DFT results

With r2SCAN with a full core hole, we obtain for an O atom (neighbours Zn at 1.97 Å (which has 4 O), Ga at 2.01 Å (6 O), In at 2.11 Å (5 O), In at 2.54 Å (5 O)) in InGaZnO₄ with an amorphous structure (quenched sample no. 5, free of defects, convolved with a 1 eV broadening function, energies calibrated on the observed peak of ZnO) (remark: not checked against measurements; a learned potential made the glass) an O K-edge XAS peak cross-section (1st of 5 peaks) of 0.82 Mb, a cross section at the 2nd of 5 maxima in the O K-edge NEXAFS of 1.00 Mb, an oxygen K-edge X-ray absorption cross section at peak 3 of 5 of 0.75 Mb, an O K-edge XAS intensity at the top of peak 4 of 5 (as a cross section) of 0.41 Mb and an O K-edge XAS intensity at the top of peak 5 of 5 (as a cross section) of 0.33 Mb.

With ωB97M-V//ωB97X-D3(BJ), we obtain for the gas-phase dissociation AlH2(iPr)⁻ → AlH2⁻ + iPr (remark: not checked against measurements) an energy change on dissociation at 0 K of 2.17 eV.

With HSE06 on r2SCAN geometries, we obtain for an O atom (bonded to 1 In and 2 Ga; 3.72 Å from the defect) at interstitial H (charge -1; as a hydroxyl; nearest metals Ga at 2.5 Å, In at 2.6 Å, Ga at 2.8 Å, In at 3.2 Å and In at 3.3 Å) in amorphous indium-gallium oxide (1:1 In:Ga) (remark: such values missed their lab check; a learned potential made the glass; metals trap two of the electrons, and in HSE06 such forms are almost never as stable as charge +1) a ¹⁷O quadrupolar coupling constant C_Q of 6.09 MHz.

With r2SCAN, we obtain for slip by 1/2[1-10] on (110) in HfN (Fm-3m) a slip vector magnitude of 3.200 Å.

Calculations on antipolar orthorhombic (Pbca) ZrO2 with Y on 6.25% of the cation sites and compensating vacancies on 1.56% of the O sites, with the dopants filling adjacent cation planes in turn, normal to the polar phase's b axis (no external stress, supercell composition Zr₃₀Y₂O₆₃) with r2SCAN (remark: not checked against measurements) yield a theoretical energy gap (counting any defect levels) of 4.03 eV.

Calculations on lone chromium atom on a free-standing one-layer 1H-NbS₂ membrane with one missing S atom in the top face with r2SCAN+rVV10 on rev-vdW-DF2 geometries (remark: this method missed its lab check; noisy, as this method makes the sheet falsely magnetic) yield an E_b at the lowest-energy site, relative to the free atom (positive = bound) of 3.35 eV, a transition-state energy relative to the isolated atom, for passage through the sheet of -0.63 eV, a ΔE at the most stable site, relative to an adatom on the defect-free sheet of 0.06 eV and a transition-state energy of through-layer migration, adatom on the pristine layer as reference of 2.78 eV.

With scalar-relativistic CCSD(T), we obtain for the tellurium–tungsten neutral-atom pair in isolation (spin treatment: unrestricted, state: lowest found) (remark: less sure, as one determinant describes the pair poorly; unlike r2SCAN's) a twice the total spin projection (2S_z) at 2 Å of 2 and a twice the total spin projection (2S_z) at 2.2 Å of 2.

With r2SCAN ΔSCF on r2SCAN+rVV10 geometries, we obtain for a surface Si atom (bonded to Si and Ge, and to 2 O of the adsorbate; 1.3 Å below the adsorbate-free surface's top heavy atom) beside reacted H2O2 (split into O (on Si), OH (on Si) and H2O (with OH from the slab, with no bond to the surface)) on Si0.5Ge0.5(100), with OH on each dimer's Si and H on its Ge, on alternate sides of the row (coverage 0.82 per nm²) (remark: one random arrangement of the alloy; other products may be lower) a Si 2p3/2 binding energy (referenced to the vacuum level of the adsorbate-free surface, calibrated to one measured line) of 105.35 eV, a Si 2p3/2 BE shift from the substrate signal of 1.71 eV, a ΔBE_initial(Si 2p3/2) vs. substrate peak of 0.89 eV and a ΔBE_final(Si 2p3/2) vs. substrate peak of 0.82 eV.

With HSE06, we obtain for Mg on Si's site in alpha-quartz SiO2 (P3221) (net spin 1 μB at charge -1 and 0 μB at charge -2) (remark: such values missed their lab check) an emission FWHM at 0 K for electron capture in charge state -1 of 0.68 eV and a PL FWHM (0 K, hole capture, initial charge -2) of 0.51 eV.

With r2SCAN-D4/SMD//B3LYP-D4, we obtain for the Sn-O hydrolysis step in acidic wet etching of SnO₂ (modeled by the Sn(OH)₃-OSn(OH)₃ cluster) with aqueous H₃O⁺ (no further explicit waters, etchant at 1 mol/L, hydrolysis) (remark: this method missed its lab check; the change with temperature is unreliable; the metal has fewer neighbors than in many solids, so may react far more easily than its film; the metal may hold too few waters; with so few waters the separated reactants lie too high, so the etchant seems too reactive; ωB97M-V's barriers on metals are below measured ones; forms with a further bridge, which can be much lower, were left out) a log10 of the per-bond transition state theory rate in s⁻¹ at 80 °C in 1 M etchant of 5.7 and a log10 of the per-bond transition state theory rate in s⁻¹ at 160 °C in 1 M etchant of 6.9.

Calculations on gaseous ReCl4 with ωB97M(2)//PBE0-D3(BJ) (remark: a ground state's spin is unsure) yield an energy of the doublet relative to the quartet of 8.8 kJ/mol.

Calculations on ZnO (hexagonal, P63mc) with 2.78% In occupancy on the Zn site (1.2×10²¹ cm⁻³) (periodic neutral impurities, r2SCAN lattice of the undoped host, spin-orbit coupling neglected) with HSE06 on r2SCAN geometries (remark: this method missed its lab check) yield an optical effective mass for E ∥ c (pure host, rigid bands, equal electron count) of 0.435 m_e and a m*_opt ⊥ c (undoped host, rigid bands, same n) of 0.453 m_e.

With rev-vdW-DF2, we obtain for N₂O adsorbed on the Pt(111) surface a ΔZPE of adsorption of 0.01 eV, a q_ads (Bader) of -0.01 e, a ΔWF on adsorption, 1.29 nm² per adsorbate of -0.32 eV and a highest harmonic wavenumber of the adsorbate of 2246 cm^-1.

Calculations on NH₂ on F/Ir(111) at an F precoverage of 9.7 atoms/nm² (cell cross-section 1.03 nm^2) with RPBE//rev-vdW-DF2 (remark: the same calculation in rev-vdW-DF2 missed its lab check on clean surfaces) yield an E_form using NH₃ gas and H₂ gas as references of -0.36 eV and an adsorption energy difference from the bare surface (positive if weaker) of -0.44 eV.

Calculations on the intermediate in the aqueous cleavage of the Si-Si bond of Si(SiH3)F2-SiH3 (a cluster model of silicon) by HO2⁻ (keeping its O-O bond) (3 further explicit waters, etchant at 1 mol/L, associative path; at this point: adduct) with ωB97M-V/SMD//B3LYP-D4 yield a WBI of the Si–Si bond to the leaving group of 0.89, a central Si atomic charge (IAO) of 1.18 e, a partial charge on the leaving silicon from intrinsic atomic orbital analysis of 0.30 e and a Wiberg bond order (WBO) of the new silicon–oxygen bond of 0.53.

With HSE06 on r2SCAN+rVV10 geometries, we obtain for beryllium-doped Hf₀.₅Zr₀.₅O₂, monoclinic P21/c polymorph, 3.12% cation-site substitution, 1.56% of O sites vacant as compensation (ε_xx = ε_yy = -2% referred to the polar phase's (111) plane, this phase's own lowest-energy orientation, one SQS realization, Zr₁₆Hf₁₅BeO₆₃) (remark: not checked against measurements; the monoclinic phase is strongly distorted) a theoretical energy gap (counting any defect levels) of 5.67 eV.

Calculations on interstitial Si in β-silicon nitride (P6₃/m) (total spin moment of 0 μB in the +2 charge state and 1 μB in the +1 charge state) with HISS (remark: other motions may carry the capture; such barriers missed their lab check, and real ones can be far lower) yield an activation barrier for capture of a hole at charge +1, Marcus model of 1.05 eV.

Calculations on a Cl atom (bonded to Hf of the surface) of reacted Si(nPr)Cl3 (split into C3H7Cl2Si (on O) and Cl (on Hf)) on a-HfO₂ (6.7 OH/nm²) (surface concentration Γ = 0.84 nm⁻²) with r2SCAN on r2SCAN+rVV10 geometries (remark: one small patch, and a learned potential made the glass; other products may be lower) yield a ground-state partial charge on Cl from Bader analysis of -0.72 e, a Cl Bader charge (core-hole state, incl. hole charge) of 0.04 e and a Bader electrons gained by the adsorbate upon core-hole creation (overestimates the charge transfer) of 0.19.

With a collision-limit estimate on ωB97M-V//PBE0-D3(BJ), we obtain for the gas-phase reaction Mn(MeCp)2 → Mn(MeCp) + MeCp (remark: not checked against measurements; a ground state's spin is unsure) a log10 of the upper-bound first-order rate constant (s⁻¹) in the high-pressure limit at 200 °C of -11.1, a log10 of the upper-bound first-order rate constant (s⁻¹) in the high-pressure limit at 300 °C of -5.3 and a log10 of the upper-bound first-order rate constant (s⁻¹) in the high-pressure limit at 400 °C of -1.3.

With transition-state theory on rev-vdW-DF2//r2SCAN+rVV10 (no better than guessing on published processes), we obtain for the initial uptake of tricarbonyl(trimethylenemethane)ruthenium after the inhibitor benzotriazole (100 Pa; a layer with a one-molecule gap in each cell wherever it stays) on clean Ru(0001) vs. SiOCH modelled as methylated a-SiO₂ with 2.8 Si-CH₃/nm² and 1.4 OH/nm² (at 10 Pa precursor) (remark: this method missed its lab check on sticking probabilities; first steps on ideal surfaces, not a film's selectivity; one patch of a glass that a learned potential made; the slab may have a lower form; this approach missed its lab check on selectivity; uptake on Ru(0001) may be too high; uptake on SiOCH may be too low) an orders of magnitude by which uptake on Ru(0001) is faster than on SiOCH at 150 °C of 11.3.

With HSE06, we obtain for V_OH defect (one H inside an O vacancy) in a-In-Ga-Zn-O with In:Ga:Zn = 3:2:1 (per-site values, averaged) (remark: a learned potential made the glass; not checked against measurements; in r2SCAN it would probably ionise first at some sites) a lowest E_b, metal-bound H → OH, single hop, charge +1 of 1.29 eV and a ΔE‡ of the lowest-barrier H hop among metals, defect charge +1 of 1.59 eV.

Calculations on gaseous MoH(N(CH3)2)3 with ωB97X-D3(BJ) yield a total dipole moment of 2.11 D.

Calculations on the gas-phase reaction SiMe3(SiMe3) → SiMe3 + SiMe3 with ωB97M(2)//PBE0-D3(BJ) yield a bond dissociation energy at 298 K (as an enthalpy) of 333.2 kJ/mol.

Calculations on MoO(CH₂CHCHCH₂)* → Mo(CH₂CHCHCH₂)* + O* on Mo(110) with r2SCAN+rVV10//rev-vdW-DF2 (remark: the same calculation in rev-vdW-DF2 missed its lab check; close to its periodic image, so may depend on the cell's size; no saddle was found on the path) yield an activation energy along the proposed path, from the adsorbed reactant of 0.75 eV.